| Compound | Space group | Case | Method | Remark | Mean electron effective mass [electron masses] | lab value |
|---|---|---|---|---|---|---|
| Mg5 O6 Zn1 | Cmmm | P = 2.5 GPa | optB88-vdW | - | 0.32 | - |
| β-Si3N4 | - | under biaxial strain of +2% in the (10-10) plane, other dimensions fixed | PW91 | - | 0.50 | Si3N4 (amorphous): electron mass 0.5 m_e (film, approximate value) |
| Mg4 O8 Pb1 Si1 | F-43m | under biaxial strain of +3% in the (111) plane, other dimensions fixed | DFT-PBE | - | 0.24 | - |
| As1 I1 Mg2 | R3m | - | DFT (LDA) | - | 0.14 | - |
| Ca1 La1 O4 Sc1 | I4mm | - | DFT-r2SCAN | - | 0.71 | - |
| Ga1 Mg1 O4 Sc1 | R3m | - | TPSS | - | 0.40 | - |
| O6 Pb2 Sn1 Ti1 | I4mm | - | mBJ | - | 0.46 | - |
| Ge1 Mg2 O6 Ti1 | Cc | in the Mg2GeSiO6 lattice | DFT-PBE | - | 0.55 | - |
| In3GaTe2S2 | P3m1 | +1.5% biaxial strain in the (0001) plane | DFT-r2SCAN | - | 0.14 | - |
| Ge2 Hf1 O8 Ti1 | I-4 | in the HfZrGe2O8 lattice | DFT-PBEsol | doubtful | 5.83 | - |
| GeSi5N8 | R-3m | - | DFT-PBE | - | 0.34 | - |
| K2TaNbO6 | P4/mmm | +3.6% shear strain between [001] and [100] | DFT-PBE | doubtful | 0.39 | - |
| Al1 N2 Sc1 | R-3m | - | revPBE | - | 0.38 | - |
| Cl4 F2 K3 Sc1 | I4/mmm | - | DFT-PBE | doubtful | 0.64 | - |
| C2 Si1 Zr1 | P63mc | - | DFT-PBE | - | 0.23 | - |
| ZrO2 | Pca21 | +1% biaxial strain in the (001) plane | DFT-PBE | doubtful | 2.02 | - |
| In1 N2 Sc1 | P2/m | - | DFT-PBE | - | 0.45 | - |
| monoclinic WO3 | P21/c | [010]–[100] shear strain: +3.6% | DFT-PBEsol | doubtful: the cells may differ in a second way, such as a distortion that only some of them made, so their differences needn't come from the stated change | 0.41 | unstrained WO3 (P21/c): electron mass 0.9 m_e (298 K, approximate value) |
| CsLi2Cl3 | Cmcm | - | rev-vdW-DF2 | - | 0.43 | - |
| Al6AsSb5 | Cm | - | DFT-PBEsol | - | 0.13 | - |
| Al4 Mg1 O8 Zn1 | F-43m | (111)-plane biaxial strain: -0.75% | DFT-PBEsol | - | 0.36 | - |
| In1 N4 Sc3 | Pmm2 | - | DFT-r2SCAN | - | 0.78 | - |
| AlB7N8 | Imm2 | at 4 GPa | PBE+D3(BJ) | doubtful | 0.78 | - |
| Cu2 Ga1 O4 Y1 | P-3m1 | - | mBJ | - | 0.57 | - |